Calculated properties

According to r²SCAN+rVV10, tetragonal BiBr6KSn (P42nm) has a volume of 37.3 Å³ per atom.
At the r²SCAN level, rhombohedral Au4In3Y (R-3m) shows a volume of 21.1 Å³ per atom.
At the r²SCAN level, orthorhombic CW2 (Pbcn) shows a volume of 12.4 Å³ per atom.
According to r²SCAN, tetragonal AsGdPd5 (P4/mmm) has a volume of 17.1 Å³ per atom.
At the r²SCAN level, Ca5CuAg4 (P4/mmm) shows a volume of 24.4 Å³ per atom.
According to r²SCAN, rhombohedral Rh4Sb3Te5 (R3) has a volume of 22.5 Å³ per atom.
At the r²SCAN level, MgIrZnSi (P63mc) shows a volume of 15.5 Å³ per atom.
According to r²SCAN, TaMoNi14 (P4/mmm) has a volume of 11.2 Å³ per atom.
At the r²SCAN level, orthorhombic BRuTi (Pbam) shows a volume of 11.4 Å³ per atom.
At the r²SCAN+U level, monoclinic Br8CeLiSn2 (P2/m) shows a volume of 34.2 Å³ per atom.
According to r²SCAN+U, monoclinic As2Ba2MnO8 (P21/c) has a volume of 16.2 Å³ per atom.
At the r²SCAN level, rhombohedral K2NpO12Ta3 (R-3m) shows a volume of 16.4 Å³ per atom.
According to r²SCAN, trigonal IIrKO6 (P312) has a volume of 15.7 Å³ per atom.
According to r²SCAN, tetragonal NiP2Y (P4/nmm) has a volume of 16.4 Å³ per atom.
According to r²SCAN+rVV10, monoclinic Cl8NaPb2Tl (P2/m) has a volume of 28.9 Å³ per atom.
According to r²SCAN+rVV10, hexagonal CsS2Tm (P63/mmc) has a volume of 27.6 Å³ per atom.